Simulation summary

r2SCAN+rVV10 predicts that layered hexagonal Al0.75Sc0.25N doped with 4.17 cat% B, held flat (fully relaxed, single Al34Sc12B2N48 SQS) (remark: not checked against measurements) has an energy relative to the wurtzite phase of 127.7 meV per formula unit.
r2SCAN+rVV10 gives NaCl-type GaN with 16.7% Mg and 16.7% Si substitution on the cation sublattice (fully relaxed, single Ga32Mg8Si8N48 SQS) (remark: this method missed its lab check) an energy relative to the wurtzite phase of 675.2 meV per formula unit.
HSE06 on r2SCAN+rVV10 geometries gives cubic rocksalt (B1) GaN doped with hafnium on 6.25% of the cation sites, charge-balanced by vacancies on 2.08% of the cation sites (fully relaxed, single Ga44Hf3N48 SQS) (remark: the same calculation in r2SCAN+rVV10 missed its lab check) an energy relative to the wurtzite phase of 780.3 meV per formula unit.
LDA gives zinc blende AlN with Y on 8.33% of the cation sites (stress-free, one quasi-random Al44Y4N48 cell) (remark: not checked against measurements) an energy relative to the wurtzite phase of 85.6 meV per formula unit.